DFT results

When W in the symmetric tilt Σ3(112)/[1-10] GB of fcc Cu (0.63 nm² per solute atom) is calculated with RPBE (remark: only its sign in r2SCAN was checked against measurements), the change in Griffith work of interfacial separation per solute atom (Rice-Wang, negative if embrittling), solute at the energetically preferred site on either fracture surface is 0.07 eV.
When the reaction Ni(CO)4* → Ni(CO)3* + CO* on Al/Ni-terminated NiAl(110) is calculated with optB88-vdW//rev-vdW-DF2 (remark: the same calculation in rev-vdW-DF2 missed its lab check; no saddle was found on the path), the maximum energy along the proposed reaction path, relative to the adsorbed reactant is 0.00 eV and the highest energy on the proposed pathway, relative to the vapor-phase reactant is -1.66 eV.
We ran r2SCAN+rVV10 on Fe_5 on NH-terminated TiN(111), NH filling every site of the next N layer (unreacted with the surface) (remark: this method missed its lab check; rests on an intact structure that is metastable against reacting with the surface; its magnetic state differs between methods; an idealized termination; the flat form isn't level) and found that its energy of the heaped or upright form relative to the flat-lying form is -2.35 eV.
When CH3CH2I* → CH2CH2I* + H* on Ru(0001) precovered with 9.8 O/nm² (slab cell with a surface area of 1.02 nm²) is calculated with optB88-vdW//rev-vdW-DF2 (remark: the same calculation in rev-vdW-DF2 missed its lab check on clean surfaces' barriers; the barrier may be too high, as the path starts above the reactants' lowest state; the clean surface's value is doubtful), the coverage-induced shift of the transition-state energy from its clean-surface value, both relative to the gas phase is 1.36 eV.
We ran LDA on a (110) superlattice composed of the perovskites SrTiO3 and SrZrO3 (alternating 2 and 2 cation layers, stress-free, SG Pc (No. 7), pseudocubic a ≤ b, single-domain, T = 0 K, clamped lattice) (remark: the same calculation in r2SCAN+rVV10 missed its lab check; the cell is polar, so this may be a frozen ferroelectric's response; omits the quantum motion that keeps real SrTiO3 non-polar) and found that its dielectric constant perpendicular to the layers from a finite difference between ±1 MV/cm is 71.8, its change in cross-plane polarization from 0 to 1 MV/cm is 6.27 μC/cm2 and its energy stored per unit volume at 1 MV/cm along the layer normal is 3.12 J/cm³.
When the reaction Si(SiH3)4(g) + H* → Si(SiH3)3* + SiH4(g) (exchange with a surface group; the two bonds swap partners) at a surface Si atom on Si(111) surface with H termination (in-plane supercell area 1.15 nm²) is calculated with transition-state theory on HSE06-D3(BJ)//r2SCAN+rVV10 with a ωB97M-V cluster correction (remark: not checked against measurements), the log10 of the rate coefficient in s⁻¹ for crossing the barrier out of the adsorbed state at 400 °C is -6.4, the log10 of the rate coefficient in s⁻¹ for crossing the barrier out of the adsorbed state at 600 °C is -2.0, the log10 of the rate coefficient in s⁻¹ for crossing the barrier out of the adsorbed state at 800 °C is 0.8 and the log10 of the rate coefficient in s⁻¹ for crossing the barrier out of the adsorbed state at 1000 °C is 2.7.
When an O atom (bonded to 3 In at 2.12 to 2.16 Å) in amorphous InZnO_x (In/Zn = 5/1) (pristine structure from quench run 3) is calculated with HSE06 on r2SCAN geometries (remark: such values missed their lab check; a learned potential made the glass), the C_Q (e²qQ/h) of ¹⁷O is 2.72 MHz.
When an O atom (bonded to 2 In and 2 Ga; 2.90 Å from the defect) at an O vacancy holding one H (charge -1; as H on metal; the missing O was bonded to 1 In and 2 Ga; nearest metals Ga at 1.7 Å, Ga at 1.9 Å, In at 1.9 Å, In at 3.2 Å and In at 3.3 Å) in amorphous InGaO_x (In/Ga = 2/1) is calculated with r2SCAN (remark: not checked against measurements; a learned potential made the glass; it may ionize in a larger cell; metals trap two of the electrons, and in HSE06 such forms are almost never as stable as charge +1; without the cell's charged background, about 0.2 eV higher per unit of positive charge; with the core hole its sign may differ), the initial-state O 1s binding energy relative to the average for oxygen in the defect-free film is 0.01 eV and the initial-state O 1s core-level shift (CLS) from the same atom's binding energy in the pristine structure is 0.17 eV.
When an ordered monolayer of the alcohol C12H26O (R-OH → RO* + H*, R = dodecyl, H* on a surface anion) on bare AlN(10-10) is calculated with optB88-vdW on rev-vdW-DF2 geometries (remark: this kind of calculation missed its lab check), the optimal packing density among 2.59, 3.24 and 4.32 (lowest energy per molecule) is 4.32 molecules/nm².
When Mo(acac)3 adsorbed on Mo(110) precovered with 24.0 B per nm² (1.75 nm² cell, acac: acetylacetonate) is calculated with rev-vdW-DF2 (remark: this method missed its lab check on clean surfaces; the search may have missed a lower arrangement of the layer; it binds differently on the clean surface), the E_ads − E_ads(clean surface), positive if weaker is 4.59 eV.
We ran LAK on r2SCAN geometries on a Ga atom (neighbours O at 1.83, 1.85 and 1.90 Å; H at 1.56 Å; nearest metal Ga at 2.94 Å; 1.56 Å from the defect) at an O vacancy holding one H (charge +1; as H on metal; the missing O was bonded to 2 Ga and 1 Zn; nearest metals Ga at 1.7 Å, Zn at 2.0 Å, Ga at 2.5 Å, Ga at 2.8 Å and Ga at 3.2 Å) in amorphous Ga-Zn oxide (Ga:Zn = 5:1) (remark: such values missed their lab check; a learned potential made the glass; the sign means little, as η is near 1) and found that its quadrupole interaction constant C_Q of the ⁷¹Ga nucleus is -16.1 MHz and its η_Q is 0.94.
We ran HSE06 on the calcium-zirconium pair (CaAl–ZrAl) in α-aluminum oxide [R-3c] (global-minimum configuration found for each charge state) (remark: the supercell may bias an open shell's anisotropy; not checked against measurements) and found that its hydrostatic strain-induced shift in formation energy for charge state q = +1 at ΔV/V = -1.5%, with E_F at the valence band maximum is 567 meV, its hydrostatic strain-induced shift in formation energy for charge state q = +1 at ΔV/V = +1.5%, with E_F at the valence band maximum is -554 meV, its change in defect formation energy at -2% biaxial strain in the (001) plane for charge state +1, with the Fermi level at the VBM is 1405 meV, its change in defect formation energy at +2% biaxial strain in the (001) plane for charge state +1, with the Fermi level at the VBM is -1132 meV, its ΔE_form (-1% strain, uniaxial stress ∥ [100], q = +1, E_F at VBM, most stable orientation) is 222 meV and its ΔE_form (+1% strain, uniaxial stress ∥ [100], q = +1, E_F at VBM, most stable orientation) is -233 meV.
When an O atom (bonded to 3 In at 2.07 to 2.10 Å) in amorphous In-Ga-Zn oxide (In:Ga:Zn = 10:1:1) (defect-free, quenched sample 5) is calculated with HSE06 on r2SCAN geometries (remark: such values missed their lab check; a learned potential made the glass), the C_Q (e²qQ/h) of ¹⁷O is 5.88 MHz.
When O vacancy near the amorphous La2O3/amorphous SiO2 interface (4.9 Å from interface 2 in a-La2O3, coordinated by 4 La) is calculated with HISS (remark: one site in one model; the glass itself may hold the carrier; the defect moves or rebonds away from this site; a lower structure may be missing; the same calculation in HSE06 missed its lab check), the Fermi level above the amorphous La2O3 VBM at which charge states +2 and +1 have equal formation energy is 4.44 eV.
When the etch step *TiCl3 + *Cl → TiCl4(g) (the Ti is an adatom, and takes Cl from the terrace) on Ti(0001) with 3.4 Cl/nm² on the terrace (1.19 nm² slab cell) is calculated with rev-vdW-DF2//r2SCAN+rVV10 (remark: not checked against measurements; its electronic state is in doubt; r2SCAN+rVV10's magnetism here may be an artefact), the ΔE_rxn (to separated products) is 5.74 eV, the E_rxn to the adsorbed product (lowest-energy configuration found) is 0.55 eV and the product desorption energy, starting from its lowest-energy adsorption mode found is 5.19 eV.
When a Cl atom (in Cl4Mo; bonded to Mo, and to 2 Ag of the surface) of the adsorbed product of the step MoCl5 → MoCl4* + Cl* on bare Ag(111) (coverage 0.87 per nm²) is calculated with r2SCAN on r2SCAN+rVV10 geometries (remark: may be in another magnetic state; the product may have lower forms), the Bader charge on Cl in the ground state is -0.57 e, the Bader charge on core-ionised Cl, counting the hole's positive charge is -0.02 e and the adsorbate's uptake of Bader electrons in response to core ionisation (overstates the charge transfer) is 0.68.